Q: What does r2SCAN+rVV10//rev-vdW-DF2 give for the reaction ZrI* → Zr* + I* on Al-terminated D023-ZrAl3(110) (remark: this method puts whole depositions too far uphill)?
A: The reaction energy (each species adsorbed separately) is 0.64 eV.

Task: estimate the r2SCAN+rVV10 result for a Si atom (in SiH3; bonded to 3 H, and to O of the surface) of the adsorbed product of the step O-H* + SiH3(NiPr2) → O-SiH3* + HNiPr2 on silanol-terminated α-quartz SiO2(0001) slab (geminal SiOH: 9.7 nm⁻²) (at a coverage of 0.70/nm²) (remark: the product may have lower forms).
Answer: bond length Si-H 1.48 Å, bond length Si-O (to the surface) 1.66 Å and height above the adsorbate-free surface's top heavy atom 1.6 Å

Task: estimate the rev-vdW-DF2//r2SCAN+rVV10 result for the etch step H2O2(g) → H2O (near the surface, with no covalent bond to it) + O (on the site's neighbour Si and a further Si), with the surface's Si-Si and As-Si parted (the first reaction of H2O2 near the Si-Si back bond of (*Si)2(*SiH)SiH; doped with As; As in place of a subsurface Si, two bonds from the site) on (2×1) Si(100) with one hydrogen atom chemisorbed on each atom of the surface dimers (cell area 1.18 nm²) (remark: not checked against measurements; a state is metallic, and so sensitive to the k-mesh).
Answer: adsorption energy before reaction (negative if bound) -0.31 eV

Q: What does optB88-vdW//rev-vdW-DF2 give for the reaction Ru(PhEt)(chd)* + O* → Ru(chd)* + cyclo[C(CH2CH3)CH(O)CHCHCHCH]* on Ru(10-11) (PhEt: ethylbenzene, chd: 1,3-cyclohexadiene) (remark: this method puts whole depositions too far uphill; an adsorbed state has a lower form, perhaps behind a barrier; an adsorbate's ring lies on the surface, and has nearly left its metal)?
A: The reaction energy (each species adsorbed separately) is -1.85 eV.

Task: estimate the r2SCAN+rVV10 result for a bilayer of ZrSSe (S-Zr-Se from the bottom) on PtSe2 sliding from AbC AcB to AbC BaC stacking (sites lettered from the bottom, anions in capitals, strained to a common lattice) (remark: not checked against measurements).
Answer: lattice constant 3.709 Å, biaxial strain of the PtSe2 layer 0.59 %, biaxial strain of the ZrSSe (S-Zr-Se from the bottom) layer -0.65 %, magnitude of the electrostatic potential step across a lone ZrSSe layer on this lattice 0.059 V, change in the electrostatic potential step (vacuum above minus below) -92.1 mV and switchable 2D polarization (half the magnitude of the change in the vertical dipole per area) 0.408 pC/m

Q: What does r2SCAN give for an O atom (bonded to 1 Ga and 3 Zn; 2.84 Å from the defect) at an O vacancy (charge +2; the missing O was bonded to 2 In and 2 Zn; nearest metals In at 2.1 Å, Zn at 2.4 Å, In at 2.5 Å, Zn at 2.7 Å and Zn at 2.9 Å) in amorphous In-Ga-Zn oxide (In:Ga:Zn = 5:1:3) (remark: such values missed their lab check; a learned potential made the glass; includes a lasting rearrangement of the glass)?
A: The quadrupole coupling C_Q of ¹⁷O is -1.25 MHz and the field-gradient asymmetry η is 0.32.

Task: estimate the HSE06 on r2SCAN geometries result for an O atom (bonded to 2 In and 2 Zn; 3.94 Å from the defect) at interstitial H (charge -1; as a hydroxyl; nearest metals Zn at 2.3 Å, Zn at 2.4 Å, In at 2.4 Å, Zn at 2.5 Å and Ga at 3.3 Å) in amorphous In-Ga-Zn oxide (In:Ga:Zn = 2:1:2) (remark: such values missed their lab check; a learned potential made the glass; it may ionize in a larger cell; metals trap two of the electrons, and in HSE06 such forms are almost never as stable as charge +1).
Answer: quadrupole coupling C_Q of ¹⁷O 2.25 MHz

Task: estimate the r2SCAN result for an O atom (bonded to 2 In and 1 Zn; 2.73 Å from the defect) at interstitial H (charge -1; as H on metal; nearest metals In at 1.8 Å, In at 1.9 Å, In at 3.1 Å, In at 3.3 Å and Ga at 3.4 Å) in amorphous In-Ga-Zn oxide (In:Ga:Zn = 3:1:1) (remark: not checked against measurements; a learned potential made the glass; usually not the lowest form at this charge; without the cell's charged background, about 0.2 eV higher per unit of positive charge; with the core hole its sign may differ).
Answer: initial-state O 1s binding-energy shift (relative to its element's mean in the defect-free film) -0.30 eV and initial-state O 1s binding-energy shift (relative to the same atom without the defect) 0.29 eV

Task: estimate the r2SCAN+rVV10 result for wurtzite AlN co-doped with Be (12.5% of cation sites) and Ge (12.5% of cation sites) (zero pressure, single Al36Be6Ge6N48 SQS realization, lowest switching path found with all atoms free to move independently, 48 f.u.) (remark: not checked against measurements).
Answer: switching barrier 81.5 meV per formula unit

Q: What does rev-vdW-DF2//r2SCAN+rVV10 give for C2H4 adsorbed on bare GaN(10-10) (coverage 1.01 per nm², intact) (remark: not checked against measurements)?
A: The adsorption energy (negative if bound) is -1.61 eV.

Task: estimate the DD-RSH-CAM result for Cr at an interstitial site (Cr_i) in tetragonal tin monoxide (remark: this charge state isn't settled).
Answer: distance from the Cr atom to its nearest neighbour, O (charge +2) 1.95 Å

Task: estimate the r2SCAN+rVV10//rev-vdW-DF2 result for the elementary step CH3C(O)CHCCH2* → CH2CCHC(CH2)O* + H* at the Al/Ru-terminated (110) surface of RuAl (remark: not checked against measurements; the slab's lower magnetic state isn't used).
Answer: reaction energy (each species adsorbed separately) -0.25 eV

Q: What does r2SCAN+rVV10 give for the etch step (*N)2(*NH)Ge(NH2) + HCl(g) → (*N)2(*NH)GeCl + NH3(g) (HCl replacing NH2; Ge in place of the reacting Si atom) on β-Si3N4(0001) with NH2 and NH coverages of 6.0 and 6.0 nm⁻² (cell area 1.50 nm²)?
A: The zero-point correction to the reaction energy (from the separated reactants to the separated products) is 0.06 eV.

Task: estimate the r2SCAN on HSE06 geometries result for a Cr-for-Sn substitution (Cr_Sn) in rutile tin dioxide (P42/mnm) (charge 0, spin 1, about D2h symmetry, nucleus: Sn with 6 O at 2.06 to 2.08 Å, 3.69 Å from the atom with the most spin, mean of 4 alike) (remark: the isotropic part lacks core polarization).
Answer: isotropic ¹¹⁹Sn hyperfine coupling a -36.2 MHz and axial ¹¹⁹Sn hyperfine coupling b (A∥ = a + 2b) -1.28 MHz

Q: What does HSE06 give for Ga on Al's site next to Y on Al's site in alpha-Al2O3 (R-3c) (in its lowest form at each charge) (remark: not checked against measurements)?
A: The relaxation volume (charge +1, Fermi level at the valence band top) is 17.0 Å³ and the relaxation volume (charge +1, Fermi level at the conduction band bottom) is 25.2 Å³.

Task: estimate the r2SCAN result for ordered Zr-for-Mo substitution (1 per 16 Mo sites) in molybdenum (Im-3m) (neutral Mo15Zr supercell, space group Pm-3m) (remark: good to about 1 Å³).
Answer: volume change per Zr atom (from the pure host) 4.8 Å³